Simulation summary

| compound | space group | case | functional | density of states within about 0.2 eV of the Fermi level [states/eV per atom] |
|---|---|---|---|---|
| TaNbW$_2$ | C2/c | - | PBE | 0.750 |
| W$_6$C$_5$ | C2/m | (110) surface plane, 4.4 Å film | PBE | 0.531 |